Formula & Space group & Functional & Remark & Energy of mixing from CdSe and CdO in the P63mc structure [meV/atom] \\
\hline
Cd$_{2}$OSe & Cm & PBEsol & doubtful: the cell and its end members may not have kept one structure & 78.08 \\